Computed values

Task: estimate the LAK on r2SCAN geometries result for a Zn atom (bonded to 4 O and 1 H; to 4 O without the defect; 2.05 Å from the defect) at interstitial H (charge -1; as H on metal; nearest metals Ga at 1.6 Å, Zn at 2.1 Å, Ga at 2.7 Å, Ga at 3.1 Å and Ga at 3.2 Å) in amorphous In-Ga-Zn oxide (In:Ga:Zn = 1:2:1) (remark: such values missed their lab check; a learned potential made the glass; usually not the lowest form at this charge; includes a lasting rearrangement of the glass).
Answer: ⁶⁷Zn quadrupole coupling C_Q (eQV_zz/h) 30.6 MHz

Q: What does harmonic transition-state theory on RPBE//rev-vdW-DF2 give for the O-loss step CH3O* → CH3* + O* on the ScSi(010) slab (Sc/Si-terminated, bulk cell edges c < a < b)?
A: The log10(k_f/s⁻¹) at 200 °C is -3.4, the log10(k_f/s⁻¹) at 300 °C is -0.4 and the log10(k_f/s⁻¹) at 400 °C is 1.7.

Task: estimate the harmonic transition-state theory on r2SCAN+rVV10//rev-vdW-DF2 result for the reaction cyclo[C(CCH2)CCHCHCH]* → cyclo[C(C)CCHCHCH]* + CH2* on Ni/Si-terminated NiSi(111) (remark: the same calculation in rev-vdW-DF2 missed its lab check on barriers; the barrier may be too low, as DFT didn't follow the whole path).
Answer: log10(k_f/s⁻¹) at 200 °C -3.1, log10(k_f/s⁻¹) at 300 °C -0.2 and log10(k_f/s⁻¹) at 400 °C 2.0

Task: estimate the scalar-relativistic r2SCAN result for a single gas-phase pair of neutral Ca and Te atoms (lowest state found, E(AB) − E(A) − E(B)) (remark: not checked against measurements).
Answer: two-body interaction energy at 0.25 Å separation 10672.5 eV, two-body interaction energy at 0.3 Å separation 6971.8 eV, two-body interaction energy at 0.35 Å separation 4702.6 eV, two-body interaction energy at 0.4 Å separation 3304.4 eV, two-body interaction energy at 0.45 Å separation 2404.8 eV and two-body interaction energy at 0.5 Å separation 1803.1 eV

Q: What does rev-vdW-DF2 give for the band of the Si-H stretch of SiH2 bonded to C and Cl (2 modes per cell) at the reacting site after the step SiH2Cl2(g) → SiH2Cl* + Cl* (at the two atoms of one dimer (bare Si and bare C)) on otherwise H-covered Si(001)-2×1 (2.4 nm² cell) (remark: the product may have lower forms)?
A: The average interatomic distance in the bonds that stretch is 1.500 Å.

Task: estimate the r2SCAN result for an O atom (bonded to 1 In and 2 Ga; 2.97 Å from the defect) at interstitial H (charge +1; as a hydroxyl; nearest metals Zn at 2.5 Å, Zn at 2.5 Å, In at 2.5 Å, Ga at 2.8 Å and Ga at 2.8 Å) in a-InGaZnO (In:Ga:Zn = 4:2:3) (remark: such values missed their lab check; a learned potential made the glass).
Answer: ¹⁷O quadrupole coupling constant (C_Q) 5.63 MHz and quadrupolar asymmetry 0.42

Q: What does ωB97M-V//ωB97X-D3(BJ) give for the gas-phase dissociation WO2(NMe2)⁺ → WO(NMe2)⁺ + O (remark: not checked against measurements; a ground state's spin is unsure; spin-contaminated)?
A: The 0 K dissociation energy is 6.39 eV.

Q: What does HSE06 on r2SCAN geometries give for an In atom (bonded to 5 O at 2.04 to 2.21 Å) in amorphous In-Ga-Zn oxide (In:Ga:Zn = 4:1:1) (defect-free, quenched sample 1) (remark: such values missed their lab check, which had only other elements; a learned potential made the glass)?
A: The C_Q (e²qQ/h) of ¹¹⁵In is 131 MHz.

Q: What does r2SCAN on r2SCAN+rVV10 geometries give for a W atom (in C2H5F4W; bonded to 4 F and C, and to O of the surface) of the adsorbed product of the step O-WF5* + BEt3 → O-WEtF4* + BEt2F (earlier: WF6 binds at O-H and loses F as HF) on α-cristobalite SiO2(101) slab with single (Q3) silanols at a coverage of 4.9 nm⁻² (adsorbate coverage of 0.61 per nm²) (remark: the product may have lower forms; less sure, as electrons probably drifted into a level that the hole pulls down)?
A: The Q_Bader of W (final state, incl. core-hole charge) is 2.87 e and the increase in the adsorbate's Bader electron population with the core hole (an overestimate of the charge transfer) is 0.36.

Q: What does r2SCAN+rVV10 give for one Rh atom on defect-free freestanding single-layer GaSe (remark: not checked against measurements)?
A: The penetration barrier through the sheet from the most stable site is 2.38 eV.

Task: estimate the transition-state theory on optB88-vdW//r2SCAN+rVV10 result for the reaction O-[C3H9Si]* + Hf(MeCp)2Me(OMe) → O-Hf(MeCp)2(OMe)* + [C3H9Si]Me (Hf(MeCp)2Me(OMe) = methoxo(methyl)bis(methylcyclopentadienyl)hafnium) at a full inhibitor layer of (dimethylamino)trimethylsilane (bound by SiMe3(NMe2) + H* → SiC3H9* + C2H7N; 2.5 per nm²), less one molecule per cell, on amorphous HfO2 surface with an OH density of 6.7 nm⁻² (surface cell area 1.19 nm², p = 10 Pa) (remark: not checked against measurements; an unconfirmed saddle; one patch of a glass that a learned potential made; with estimated vibrations).
Answer: log10 of the net rate per site in s⁻¹ at 150 °C, ignoring competing reactions -27.6, log10 of the net rate per site in s⁻¹ at 250 °C, ignoring competing reactions -22.6 and log10 of the net rate per site in s⁻¹ at 350 °C, ignoring competing reactions -19.8

Q: What does r2SCAN+rVV10 give for perovskite SrTiO3 with 1 Y for Ti and 1 Nb for Ti in 8 formula units (lowest arrangement found, stress-free, space group P1, pseudocubic axes a ≤ b ≤ c) (remark: not checked against measurements)?
A: The lattice parameter along the a axis is 3.962 Å, the lattice constant b is 3.965 Å, the lattice constant c is 3.969 Å, the volume per formula unit is 62.35 Å3, the average bond angle at anions shared by neighboring octahedra is 163.7 degrees and the max. cell-angle deviation from 90° is 0.1 degrees.

Q: What does HSE06 + one-dimensional multiphonon theory give for Pt_{Ga} in monoclinic Ga2O3 (6-fold O-coordinated Ga site, mean distance 2.00 Å, total magnetic moment 1 μB for q = 0 and 0 μB for q = -1) (remark: a lower electronic state was found; the carrier changes its orbital on the way; such values missed their lab check badly, and real capture can be far faster)?
A: The direct non-radiative multiphonon capture cross-section for electrons at 300 K, defect initially in charge state 0 is 3.8e-20 cm², the direct non-radiative multiphonon capture cross-section for electrons at 150 K, defect initially in charge state 0 is 1.9e-23 cm², the direct non-radiative multiphonon capture cross-section for electrons at 450 K, defect initially in charge state 0 is 1e-18 cm², the C_n (300 K, direct multiphonon capture, defect charge q = 0 before capture) is 8.6e-13 cm³/s and the E_σ for electron capture near 300 K, initial charge state q = 0 is 0.24 eV.

Q: What does RPBE on rescaled rev-vdW-DF2 geometries give for Al in place of one Si atom in the top plane of the Mo/Si-terminated tetragonal MoSi2(110) surface (remark: the same calculation in rev-vdW-DF2 missed its lab check on pure metals)?
A: The energy to replace one silicon atom with aluminum using the elemental solids as reservoirs is -0.22 eV and the energy of the impurity at this site relative to the same kind of site 4.5 Å deep (negative means more stable here) is -0.39 eV.

Q: What does r2SCAN give for an O atom (bonded to 4 In; 2.58 Å from the defect) at an O vacancy holding two H (charge +2; as one H on metal and a hydroxyl; the missing O was bonded to 4 In; nearest metals In at 2.0 Å, In at 2.3 Å, In at 2.4 Å, In at 3.0 Å and In at 3.7 Å) in amorphous In2O3 (remark: such values missed their lab check; a learned potential made the glass)?
A: The ¹⁷O quadrupole coupling constant (C_Q) is -2.19 MHz and the quadrupolar asymmetry is 0.52.

Task: estimate the r2SCAN result for a Ga atom (bonded to 4 O; to 5 O without the defect; 2.22 Å from the defect) at an O vacancy (charge 0; the missing O was bonded to 3 In and 1 Ga; nearest metals In at 2.2 Å, Ga at 2.2 Å, In at 2.4 Å, In at 2.8 Å and In at 3.0 Å) in InGaZnO4 in a low-density amorphous state at 5.53 g/cm³ (remark: such values missed their lab check; a learned potential made the glass).
Answer: NQCC C_Q for Ga-71 12.5 MHz and quadrupolar asymmetry 0.83

Task: estimate the HSE06 (relaxed in HSE06) result for hydrogen interstitial (H_i) in amorphous Ga-Zn oxide with Ga:Zn = 5:1 (Δμ = 0 relative to ½H2, E_F = CBM, sample 6 with 174 atoms) (remark: a learned potential made the glass; not checked against measurements).
Answer: formation energy of the most favorable site in the +1 charge state -0.80 eV and formation energy at the most stable site in charge state -1 (hydride only at charge -1) 0.09 eV

Task: estimate the r2SCAN-D4/SMD//B3LYP-D4 result for HF-assisted hydrolysis of the Si–F bond in Si(OSiH3)3–F (a cluster model of fluorinated SiO2) in aqueous solution (associative pathway, 3 additional explicit waters, etchant concentration 1 mol/L) (remark: this method missed its lab check).
Answer: relative Gibbs energy of the pre-reactive complex (25 °C, separated reactants as zero) 21.4 kJ mol⁻¹, ΔG(separated reactants → intermediate adduct) at 25 °C 57.7 kJ mol⁻¹, ΔG_TS2 relative to the free reactants (Si-F breaking, T = 25 °C) 73.3 kJ mol⁻¹ and ΔG_PC relative to isolated reactants (T = 25 °C) 38.4 kJ mol⁻¹

Task: estimate the r2SCAN+rVV10 result for the reaction Mo(PhEt)2 → C16H19Mo* + H* (by C-H scission, on the surface's metal atoms; Mo(PhEt)2 = bis(ethylbenzene)molybdenum) on pristine TiN(100) (supercell area of 1.16 nm²) (remark: crowded by its periodic images).
Answer: Bader partial charge on the reacting Ti atom in the transition-state structure 1.91 e, Bader partial charge on the reacting C atom in the transition-state structure -0.29 e and Bader partial charge on the reacting H atom in the transition-state structure -0.14 e

Task: estimate the r2SCAN (VASP) result for Bi on Sb's site at the intrinsic stacking fault on (111) in InSb (space group F-43m) (charge 0).
Answer: Q_Bader(Bi), site nearest the fault plane -0.4 e, minimum Bi–In separation for the site nearest the fault plane 2.898 Å, distance of the Bi atom from its nominal position when occupying the site nearest the fault plane 0.01 Å, Q_Bader(Bi), far from the fault -0.4 e, smallest bismuth–indium separation well away from the fault 2.894 Å and off-center displacement of Bi far from the fault 0.00 Å

Task: estimate the r2SCAN+rVV10 result for a wurtzite ZnO(0001) capacitor with short-circuited Pd(111) electrodes (8 cation planes thick, fcc Pd strained to fit the film, abrupt single-domain model, at the interface that the polarization points toward) (remark: not checked against measurements).
Answer: distance along the interface normal from the film's last cations to the 1st electrode layer 2.27 Å, vertical buckling in the electrode's terminating layer at the interface 0.09 Å, net charge of the nearer electrode half by Bader partitioning, normalised to interface area -1.96 e/nm², Bader atomic charge averaged over the film's outermost O atoms -1.23 e and greatest out-of-plane protrusion of the film's O atoms past its interfacial cation layer -0.69 Å

Task: estimate the RPBE//rev-vdW-DF2 result for W(cyclo[CCHCHCHCHCH])(C6H6) adsorbed on Si-terminated tetragonal WSi2(112) (remark: the same calculation in rev-vdW-DF2 missed its lab check).
Answer: formation energy E_f with respect to solid tungsten and gaseous CH4 and H2 15.55 eV

Task: estimate the transition-state theory on r2SCAN+rVV10 result for the reaction HfCp(NMe2)3 → C11H22HfN3* + H* (by C-H scission; HfCp(NMe2)3 = (cyclopentadienyl)tris(dimethylamido)hafnium) at a full inhibitor layer of butylphosphonic acid (bound by BuPO3H2 → PC4H10O3* + ½ H2; 5.4 per nm²) on bare W(110) surface (surface cell area 1.48 nm², p = 10 Pa) (remark: not checked against measurements; a surface atom is drawn up, over an unknown barrier; from a constrained structure, not a true saddle; with estimated vibrations).
Answer: log10 of the frequency factor for reaction of the adsorbed molecule in s⁻¹ at 250 °C 8.2 and log10 of the first-order rate constant for reaction of the adsorbed species, in s⁻¹, at 250 °C -88.0

Task: estimate the transition-state theory on rev-vdW-DF2//r2SCAN+rVV10 result for MoO2Cl2 adsorbed on a full inhibitor layer of acetylacetone (enol) (bound by Hacac → C5H7O2* + H*; 2.6 per nm²), less one molecule per cell, on pristine C54-TiSi2(001) (surface cell area 1.57 nm², p = 10 Pa) (remark: not checked against measurements; the slab has a lower form; with estimated vibrations).
Answer: log10(equilibrium coverage) of the molecularly adsorbed species at 400 °C, as a fraction of sites and with reactions neglected 0.0

Task: estimate the RPBE result for V_O near the a-HfO2/a-In2O3 interface (1.0 Å into the amorphous HfO2 from interface 1, total charge 0, reaction: the O vacancy + H2 → 2 H on its cations) (remark: one path at one site in one model; an end point may not be fully relaxed; may include a change elsewhere in the stack; more than one step, with one saddle converged; not checked against measurements).
Answer: E_TS relative to neutral site + H2(g) 1.63 eV

Task: estimate the CCSD(T)//PBE0-D3(BJ) result for the gas-phase reaction ZrEt4 → ZrEt3 + Et (remark: not checked against measurements).
Answer: DH_298 (bond dissociation enthalpy) 292.8 kJ mol⁻¹

Q: What does r2SCAN-D4//ωB97X-D3(BJ) give for the gas-phase dissociative ionization e⁻ + TiCp(NH2)3 → TiCp(NH2)2 + NH2⁺ + 2 e⁻ (remark: not checked against measurements)?
A: The reaction threshold energy from thermochemistry at 0 K is 14.32 eV.

Q: What does r2SCAN-D4//ωB97X-D3(BJ) give for H atom loss from gaseous CHFI2 to form CFI2 (remark: not checked against measurements)?
A: The bond dissociation energy at 0 K is 3.76 eV.

Q: What does r2SCAN-D4//ωB97X-D3(BJ) give for gaseous GaH3(PMe3) (name: trihydrido(trimethylphosphine)gallium) (remark: not checked against measurements)?
A: The vertical ionisation energy (VIE) is 9.09 eV and the adiabatic ionization energy (cation is a weakly bound complex of fragments) is 7.49 eV.

Q: What does rev-vdW-DF2//r2SCAN+rVV10 give for the reaction O-H* + Ru(PhEt)(Et-chd) → O-Ru(PhEt)(Et-chd·H)* (Ru(PhEt)(Et-chd) = (1-ethyl-1,4-cyclohexadiene)(ethylbenzene)ruthenium) on amorphous TiO2 with 4.1 OH per nm² (1.46 nm² cell) (remark: r2SCAN+rVV10 missed its lab check on barriers; a higher saddle may lie on the way; a lower path may exist; crowded by its periodic images; one patch of a glass that a learned potential made; the saddle covers only part of the step)?
A: The barrier height measured from the adsorbed state is 0.78 eV.

Task: estimate the HSE06-D3(BJ)//r2SCAN+rVV10 result for the reaction C (second layer) + Si (top layer) → C (top layer) + Si (second layer) (direct exchange between the top two layers; the two bonded atoms swap places directly, with no adatom or vacancy to help) on Si(001)-(2×1):H (surface supercell of 2.36 nm²) (remark: not checked against measurements).
Answer: reaction energy -0.50 eV

Q: What does PBE0-D3(BJ) on r2SCAN+rVV10 geometries give for the reaction Si-O + HBr → Si-Br + H-O of one molecule with one Si-O bond in amorphous phosphosilicate with a 1:8 phosphorus-to-silicon atom ratio (represented by Si32P4O74) (bond with min. E_TS among those tested) (remark: barely checked against measurements; the glass is a bond-switching model; probably about 0.2 eV too low, to judge by coupled cluster on molecules)?
A: The ΔE‡ relative to the molecule's lowest minimum beside the bond is 0.90 eV.